Simulation summary

Task: estimate the SevenNet-0 (machine-learned potential) result for OPtTi3 in #221.
Answer: volume 13.8 Å³ per atom

Q: What does BEEF-vdW give for Al7Pt5Ti2 in #65?
A: The volume is 15.1 Å³ per atom.

Task: estimate the PET-OMat-S (machine-learned potential) result for Mg4NiRhRu2Sb4 in #23.
Answer: volume 19.6 Å³ per atom

Task: estimate the GGA-PBEsol result for Nb5WCo4 in P4/mmm.
Answer: volume 14.3 Å³ per atom

Q: What does GGA-PBEsol give for CdS5Sr4 in #139?
A: The volume is 25.4 Å³ per atom.

Task: estimate the r²SCAN result for CuZr in #8.
Answer: volume 17.4 Å³ per atom

Task: estimate the r²SCAN result for Al2S2Se3 in #8.
Answer: volume 23.8 Å³ per atom

Task: estimate the r²SCAN result for Be3Cd5S7Te in #8 (uniaxially strained by -3% along [010]).
Answer: volume 21.4 Å³ per atom

Task: estimate the GGA-PBEsol result for Ta2Pd3Au4 in C2/m.
Answer: volume 16.0 Å³ per atom

Q: What does PET-MAD-S 1.6 (machine-learned potential) give for Cu3NiRu in #44?
A: The volume is 11.7 Å³ per atom.

Q: What does r²SCAN give for TaMo in Pm-3m?
A: The volume is 16.6 Å³ per atom.

Task: estimate the GGA-PBEsol result for AlNi2PtSc4 in #166.
Answer: volume 16.8 Å³ per atom

Q: What does r²SCAN give for AlCu2Pd in #123?
A: The volume is 12.9 Å³ per atom.

Task: estimate the r²SCAN result for BaCdGa2Pt in #119.
Answer: volume 23.1 Å³ per atom

Q: What does CHGNet 0.3.0 (machine-learned potential) give for IrN2 in #14 (remark: doubtful)?
A: The volume is 9.3 Å³ per atom.

Task: estimate the GGA-PBEsol result for Co2Ga3Hf3 in #189.
Answer: volume 15.9 Å³ per atom